DFT results

* aqueous-phase [Sn(C2H9N2)(OH)(H2O)3]2+, roughly square pyramidal, singlet, ligand bound by 1 amine N, protonated at amine N; ligand, in any protonation state: ethylenediamine: ωB97M-V/SMD//B3LYP-D4 with no outer waters IAO charge on Sn 1.10 e, intrinsic atomic orbital charge on the ethylenediamine ligand 1.12 e, mean net charge per inner-sphere water molecule in the intrinsic atomic orbital basis 0.10 e, q_IAO(OH ligand) -0.53 e, IAO charge on the most positive H 0.427 e